DFT results

r2SCAN predicts that an O atom (bonded to 4 In; 2.54 Å from the defect) at interstitial H (charge -1; as H on metal; nearest metals Zn at 1.7 Å, In at 2.0 Å, Ga at 2.5 Å, Zn at 3.0 Å and In at 3.1 Å) in non-crystalline In–Ga–Zn oxide with [In]:[Ga]:[Zn] = 4:2:3 (remark: such values missed their lab check; a learned potential made the glass; usually not the lowest form at this charge; includes a lasting rearrangement of the glass) has a C_Q(¹⁷O) of 2.04 MHz and a quadrupolar asymmetry parameter ηQ of 0.74. B2GP-PLYP-D3(BJ)//ωB97X-D3(BJ) predicts that the gas-phase dissociation Fe(CO)4(SMe2) → Fe(CO)3(SMe2) + CO (remark: not checked against measurements; the double hybrid and the other functionals disagree; a ground state's spin is unsure; spin-contaminated) has a bond dissociation energy D_0 of 3.46 eV. r2SCAN+rVV10 predicts that one Ru atom on free-standing pristine graphene, at 2% biaxial tension (remark: this method missed its lab check) has a maximum binding energy over all sites, relative to the free atom (positive = bound) of 1.70 eV and an energy at the most stable site relative to bulk Ru of 4.97 eV. HSE06 on r2SCAN geometries gives an O atom (bonded to 3 In; 3.59 Å from the defect) at an O vacancy holding two H (charge +2; as one H on metal and a hydroxyl; the missing O was bonded to 2 Ga and 1 Zn; nearest metals Ga at 1.8 Å, Zn at 2.0 Å, Ga at 2.7 Å, Zn at 3.1 Å and Zn at 3.6 Å) in low-density amorphous InGaZnO4 (5.24 g/cm³) (remark: such values missed their lab check; a learned potential made the glass) a C_Q(¹⁷O) of 6.06 MHz. HSE06 on r2SCAN+rVV10 geometries predicts that a freestanding HfO2 membrane with (101) faces and 8 cation layers, derived from the polar oIII polymorph (Pca2_1) (polar axis [001], no adsorbates) (remark: not checked against measurements; it may have no barrier to the lower form; only metastable) has an E_vac(P+ face) − E_vac(P− face) of -2.77 eV. r2SCAN on HSE06 geometries gives a Cl dopant on an As site in GaAs (charge +1, spin 1/2, about C3v symmetry, nucleus: As with 4 Ga at 2.45 Å, 6.16 Å from the atom with the most spin, mean of 3 alike) (remark: this charge is never the stable one; the isotropic part lacks core polarization; in a test radical the isotropic part was over 25% off the all-electron value) an isotropic hyperfine coupling to arsenic-75 of 86.3 MHz and a ⁷⁵As dipolar hyperfine coupling A_dip (A∥ = A_iso + 2A_dip) of 6.47 MHz. DD-r2SCAN gives a P dopant on a Si site in beta-Si3N4 (total magnetization (μB): 0 for q = +1, 1 for q = 0) (remark: one charge is never the lowest (negative U); the carrier changes its orbital on the way; from an extrapolated curve; such barriers missed their lab check, and real ones can be far lower) an electron capture barrier Eb (classical, CCD, initial charge state q = +1) of 0.01 eV. HSE06 ΔSCF predicts that an O atom (bonded to 4 Hf at 2.09 to 2.44 Å; 2.7 Å from the defect's centre; 2.5 Å into the monoclinic HfO2 from the interface) at an O vacancy (charge -2; 1.8 Å into the monoclinic HfO2 from the interface) in a stack of monoclinic HfO2(001) film on an amorphous SiO2 substrate (remark: atoms' shifts narrowly missed their lab check; one small model of the interface) has an O 1s binding energy shift with respect to the average peak position within the monoclinic HfO2 without the defect of -0.63 eV. HSE06 gives a Cu dopant on a Si site in 4H-SiC (h configuration on the Si sublattice, M(q = -1) = 2 μ_B, M(q = -2) = 1 μ_B) (remark: such barriers missed their lab check, and real ones can be far lower) a Marcus barrier for electron capture in charge state -1 of 0.91 eV and a Marcus hole-capture barrier, q = -2 of 2.26 eV. r2SCAN+rVV10 gives the band of the antisymmetric C-H stretch of CH3 bonded to Si (2 modes per cell) at the reacting site after the step O-H* + SiMe2(NMe2)2 → O-SiMe(NMe2)2* + CH4 on SiO2 (amorphous, surface OH: 4.1 nm⁻²) (computational cell 1.5 nm² in area) (remark: not checked against measurements; one small patch, and a learned potential made the glass; the product may have lower forms) an absolute IR intensity A per cell (E-field perpendicular to the surface) of 2.0 km/mol. transition-state theory on optB88-vdW//r2SCAN+rVV10 predicts that the reaction AlCl3 → AlCl2* + Cl* on clean (111) facet of Cu (0.88 nm² supercell, gas pressure 10 Pa) (remark: r2SCAN+rVV10 missed its lab check on sticking probabilities; the product can fall back, so it assumes a further step that takes 1 s) has a log10 of the net rate per site in s⁻¹ at 150 °C, ignoring competing reactions of -1.8, a log10 of the net rate per site in s⁻¹ at 250 °C, ignoring competing reactions of -2.0, a log10 of the net rate per site in s⁻¹ at 350 °C, ignoring competing reactions of -3.4 and a log10 of the net rate per site in s⁻¹ at 450 °C, ignoring competing reactions of -4.5. rev-vdW-DF2 predicts that the bond scission of adsorbed CH3C(O)CHCCHCH that gives CH3C(O)CHCCHC* and H* on iridium (111) (remark: not checked against measurements) has a reaction energy with each species adsorbed separately of 0.04 eV. LAK on r2SCAN geometries predicts that an O atom (bonded to 2 In, 1 Ga and 1 Zn; 3.73 Å from the defect) at interstitial H (charge +1; as a hydroxyl; nearest metals Ga at 2.5 Å, In at 2.6 Å, Zn at 2.7 Å, Ga at 2.9 Å and Ga at 3.3 Å) in non-crystalline In–Ga–Zn oxide with [In]:[Ga]:[Zn] = 1:3:2 (remark: such values missed their lab check; a learned potential made the glass; the sign means little, as η is near 1) has a C_Q(¹⁷O) of 1.50 MHz. ωB97X-D3(BJ) gives gaseous AsFBr2⁻ (doublet, anion of: dibromofluoroarsine) an interatomic distance d(As-F) of 1.752 Å, a centre-to-ligand As–Br distance of 2.597 Å, a bond angle ∠(Br–As–Br) of 178 deg and a bond angle ∠(Br–As–F) of 89 deg. DD-RSH-CAM gives an Y dopant on an Al site in rhombohedral AlF3 a most positive thermodynamically stable charge state of 1 e and a lowest value of q among the stable charge states of 0.00 e. harmonic transition-state theory on RPBE//rev-vdW-DF2 predicts that the reaction Ru(dmbd)(CO)3* → Ru(CH3C(CH)C(CH2)CH3)(CO)3* + H* on Ru(0001) precovered with 7.5 O per nm² (1.59 nm² cell, dmbd: 2,3-dimethylbutadiene) (remark: may be too fast, as any rise to the separated fragments isn't counted) has a decadic logarithm of the reactive sticking coefficient at 300 °C in the absence of blocking by the layer of -20.8. ωB97X-D3(BJ) predicts that the entrance-channel complex of the gas-phase HfCl4 + H2O2 → Hf(OOH)Cl3 + HCl protolysis (spin-zero state) has a H-Cl bond distance (bond that forms during the reaction) of 2.30 Å and a hydrogen-chlorine bond order from Mayer analysis for the bond that the reaction forms of 0.07. r2SCAN+rVV10 on r2SCAN geometries predicts that interstitial Ru in a-Si:H with 10 at.% H (charge 0 e, most stable site in each amorphous cell, cell-averaged) (remark: not checked against measurements; a learned potential made the glass; the glass settled further in some cells) has an insertion energy relative to bulk Ru of -0.79 eV and an incorporation energy relative to an isolated Ru atom of -7.46 eV. PBEsol predicts that the [1-10] step on the (110) surface of NiAl (space group #221) (vicinal (4 4 -1), terrace width = 11.4 Å, step height = 1 layer, unreconstructed, minimum-energy edge termination (PBEsol, midpoint μ), CN_min = 7 (Al), Al excess vs bulk + terraces = 0.5 atoms/period) has a decrease in step formation energy per step period upon structural relaxation of 48 meV, an additional missing neighbours per period along the step compared with the terraces (within 2.98 Å) of 4, a repeat distance along the step of 4.05 Å and a h_step of 2.02 Å. PBEsol + Boltzmann transport gives Si-terminated fluorite CoSi2(111) under a thin melt-quenched Ta layer (layer areal density 26 atoms nm⁻², mean over 2 realizations, cleaved with the outermost plane 0.77 Å above the underlying (Co) plane, surface cell of 147 Å²) (remark: the same calculation in r2SCAN missed its lab check on pure metals; a learned potential made the layer; so thin a layer can crystallize, which makes the result depend on the cell) a surface diffuseness 1 − p (0 = fully specular) of 0.761 and a (ρ − ρ_bulk)·d per surface of a thick film of 14.14 μΩ cm nm. r2SCAN+rVV10 gives the reaction MoO2Cl2 → MoO2Cl* + Cl* (dissociative adsorption) on bare Au(111) (1.16 nm² cell) a zero-point vibrational energy (ZPVE) correction to the adsorption energy of the reactant before it reacts of 0.00 eV and a zero-point energy correction to the reaction energy from the separated reactants to the product of -0.01 eV. r2SCAN+rVV10 gives one Ir atom on substrate-free monolayer 1H-MoSe2 with one vacant Mo site (remark: not checked against measurements; leaving the opening costs more) a barrier to cross the sheet from its most stable binding site of 4.52 eV. B2GP-PLYP-D3(BJ)//ωB97X-D3(BJ) gives gas-phase PdH homolysis to Pd and H (remark: not checked against measurements) a bond dissociation energy D_0 of 2.14 eV. r2SCAN gives near-interface Si_Zn plus H in an a-Al2O3/a-InGaZn4O7 stack (2.6 Å into the a-InGaZn4O7 from interface 1) (remark: one site in one model; shallow levels aren't counted; includes a wider rearrangement of the stack) a stable defect charge from VBM to CBM of amorphous InGaZn4O7 of 3 e.